{"compound": "In-Ga-Zn oxide (amorphous, 5:1:6 metal atomic ratio)", "system": "Zn atom (bonded to 4 O; 3.93 Å from the defect) at an O vacancy holding one H (charge +1; as H on metal; the missing O was bonded to 4 In; nearest metals In at 1.9 Å, In at 2.3 Å, In at 2.3 Å, In at 2.4 Å and In at 3.8 Å)", "method": "r2SCAN meta-GGA", "remark": "not checked against measurements; a learned potential made the glass; without the cell's charged background, about 0.2 eV higher per unit of positive charge; with the core hole its sign may differ", "initial-state Zn 1s binding-energy shift (relative to its element's mean in the defect-free film) [eV]": 0.09, "initial-state Zn 1s binding-energy shift (relative to the same atom without the defect) [eV]": 0.17}
{"compound": "In-Ga-Zn oxide (amorphous, 1:1:4 metal atomic ratio)", "system": "Zn atom (bonded to 4 O; 3.26 Å from the defect) at interstitial H (charge -1; as H on metal; nearest metals Zn at 1.7 Å, Zn at 1.8 Å, Zn at 2.2 Å, Zn at 2.7 Å and Zn at 2.9 Å)", "method": "r2SCAN meta-GGA", "remark": "not checked against measurements; a learned potential made the glass; usually not the lowest form at this charge; without the cell's charged background, about 0.2 eV higher per unit of positive charge; with the core hole its sign may differ", "initial-state Zn 1s binding-energy shift (relative to its element's mean in the defect-free film) [eV]": -0.02, "initial-state Zn 1s binding-energy shift (relative to the same atom without the defect) [eV]": -0.04}
{"compound": "amorphous InGaZnO4 generated with a cooling rate of 270 K/ps", "system": "Zn atom (bonded to 3 O and 1 H; to 4 O without the defect; 1.86 Å from the defect) at an O vacancy holding one H (charge +1; as H on metal; the missing O was bonded to 1 Ga and 3 Zn; nearest metals Ga at 1.8 Å, Zn at 2.1 Å, Zn at 2.3 Å, Zn at 2.8 Å and Zn at 2.9 Å)", "method": "r2SCAN meta-GGA", "remark": "not checked against measurements; a learned potential made the glass; without the cell's charged background, about 0.2 eV higher per unit of positive charge; with the core hole its sign may differ", "initial-state Zn 1s binding-energy shift (relative to its element's mean in the defect-free film) [eV]": 0.02, "initial-state Zn 1s binding-energy shift (relative to the same atom without the defect) [eV]": 0.74}
{"compound": "In-Ga-Zn oxide (amorphous, 1:1:2 metal atomic ratio)", "system": "Zn atom (bonded to 4 O; 2.48 Å from the defect) at interstitial H (charge -1; as a hydroxyl; nearest metals Zn at 2.4 Å, Zn at 2.4 Å, Zn at 2.5 Å, Ga at 2.8 Å and In at 3.0 Å)", "method": "r2SCAN meta-GGA", "remark": "not checked against measurements; a learned potential made the glass; it may ionize in a larger cell; metals trap two of the electrons, and in HSE06 such forms are almost never as stable as charge +1; without the cell's charged background, about 0.2 eV higher per unit of positive charge; with the core hole its sign may differ", "initial-state Zn 1s binding-energy shift (relative to its element's mean in the defect-free film) [eV]": -0.52, "initial-state Zn 1s binding-energy shift (relative to the same atom without the defect) [eV]": 0.09}
{"compound": "In-Ga-Zn oxide (amorphous, 1:3:2 metal atomic ratio)", "system": "Zn atom (bonded to 4 O and 1 H; to 4 O without the defect; 1.82 Å from the defect) at an O vacancy holding two H (charge +2; as one H on metal and a hydroxyl; the missing O was bonded to 2 Ga and 1 Zn; nearest metals Ga at 1.7 Å, Zn at 1.9 Å, Ga at 2.5 Å, Ga at 3.1 Å and In at 3.5 Å)", "method": "r2SCAN meta-GGA", "remark": "not checked against measurements; a learned potential made the glass; without the cell's charged background, about 0.2 eV higher per unit of positive charge; with the core hole its sign may differ", "initial-state Zn 1s binding-energy shift (relative to its element's mean in the defect-free film) [eV]": 0.21, "initial-state Zn 1s binding-energy shift (relative to the same atom without the defect) [eV]": 0.15}
{"compound": "amorphous In-Zn-O with In:Zn = 1:3", "system": "Zn atom (bonded to 3 O; to 4 O without the defect; 2.25 Å from the defect) at interstitial H (charge -1; as a hydroxyl; nearest metals Zn at 2.2 Å, Zn at 2.3 Å, Zn at 2.4 Å, Zn at 2.6 Å and In at 2.8 Å)", "method": "r2SCAN meta-GGA", "remark": "not checked against measurements; a learned potential made the glass; it may ionize in a larger cell; metals trap two of the electrons, and in HSE06 such forms are almost never as stable as charge +1; without the cell's charged background, about 0.2 eV higher per unit of positive charge; with the core hole its sign may differ", "initial-state Zn 1s binding-energy shift (relative to its element's mean in the defect-free film) [eV]": 0.83, "initial-state Zn 1s binding-energy shift (relative to the same atom without the defect) [eV]": 0.58}
{"compound": "amorphous Ga-Zn-O with Ga:Zn = 1:1", "system": "Zn atom (bonded to 4 O; 3.68 Å from the defect) at an O vacancy holding two H (charge 0; as two H on metals; the missing O was bonded to 2 Ga and 2 Zn; nearest metals Ga at 1.9 Å, Zn at 2.3 Å, Zn at 2.7 Å, Zn at 3.0 Å and Ga at 3.0 Å)", "method": "r2SCAN meta-GGA", "remark": "not checked against measurements; a learned potential made the glass; with the core hole its sign may differ", "initial-state Zn 1s binding-energy shift (relative to its element's mean in the defect-free film) [eV]": 0.45, "initial-state Zn 1s binding-energy shift (relative to the same atom without the defect) [eV]": 0.12}
{"compound": "amorphous Ga-Zn-O with Ga:Zn = 2:1", "system": "Zn atom (bonded to 4 O; 3.10 Å from the defect) at an O vacancy (charge 0; the missing O was bonded to 1 Ga and 2 Zn; nearest metals Zn at 1.3 Å, Ga at 1.8 Å, Zn at 2.8 Å, Ga at 3.0 Å and Zn at 3.1 Å)", "method": "r2SCAN meta-GGA", "remark": "not checked against measurements; a learned potential made the glass; includes a lasting rearrangement of the glass; with the core hole its sign may differ", "initial-state Zn 1s binding-energy shift (relative to its element's mean in the defect-free film) [eV]": 0.45, "initial-state Zn 1s binding-energy shift (relative to the same atom without the defect) [eV]": -0.01}
{"compound": "amorphous Ga-Zn-O with Ga:Zn = 1:5", "system": "Zn atom (bonded to 4 O; 3.78 Å from the defect) at interstitial H (charge -1; as a hydroxyl; nearest metals Zn at 2.5 Å, Zn at 2.6 Å, Zn at 2.7 Å, Zn at 3.0 Å and Zn at 3.0 Å)", "method": "r2SCAN meta-GGA", "remark": "not checked against measurements; a learned potential made the glass; it may ionize in a larger cell; metals trap two of the electrons, and in HSE06 such forms are almost never as stable as charge +1; without the cell's charged background, about 0.2 eV higher per unit of positive charge; with the core hole its sign may differ", "initial-state Zn 1s binding-energy shift (relative to its element's mean in the defect-free film) [eV]": -0.24, "initial-state Zn 1s binding-energy shift (relative to the same atom without the defect) [eV]": 0.19}
{"compound": "amorphous In-Ga-Zn oxide (In:Ga:Zn = 2:1:1)", "system": "Zn atom (neighbours O at 1.89, 1.93 and 2.08 Å; H at 1.72 Å; nearest metal In at 2.93 Å; 1.72 Å from the defect) at an O vacancy holding two H (charge +2; as one H on metal and a hydroxyl; the missing O was bonded to 3 In and 1 Zn; nearest metals Zn at 1.8 Å, In at 2.1 Å, In at 2.4 Å, In at 2.4 Å and Ga at 3.8 Å)", "method": "r2SCAN meta-GGA", "remark": "not checked against measurements; a learned potential made the glass; without the cell's charged background, about 0.2 eV higher per unit of positive charge; with the core hole its sign may differ", "initial-state Zn 1s binding-energy shift (relative to its element's mean in the defect-free film) [eV]": 0.87, "initial-state Zn 1s binding-energy shift (relative to the same atom without the defect) [eV]": 0.97}
{"compound": "amorphous Ga-Zn-O with Ga:Zn = 1:2", "system": "Zn atom (bonded to 4 O; 3.26 Å from the defect) at interstitial H (charge +1; as a hydroxyl; nearest metals Zn at 2.5 Å, Zn at 2.5 Å, Zn at 2.5 Å, Zn at 2.9 Å and Ga at 2.9 Å)", "method": "r2SCAN meta-GGA", "remark": "not checked against measurements; a learned potential made the glass; without the cell's charged background, about 0.2 eV higher per unit of positive charge; with the core hole its sign may differ", "initial-state Zn 1s binding-energy shift (relative to its element's mean in the defect-free film) [eV]": 0.78, "initial-state Zn 1s binding-energy shift (relative to the same atom without the defect) [eV]": 0.08}
{"compound": "In-Ga-Zn oxide (amorphous, 3:1:1 metal atomic ratio)", "system": "Zn atom (neighbours O at 1.88, 1.90, 2.05 and 2.07 Å; nearest metal Zn at 2.76 Å), melt-quench model no. 2, without defects", "method": "r2SCAN meta-GGA", "remark": "not checked against measurements; a learned potential made the glass", "initial-state Zn 1s binding-energy shift (relative to its element's mean in the defect-free film) [eV]": -0.06}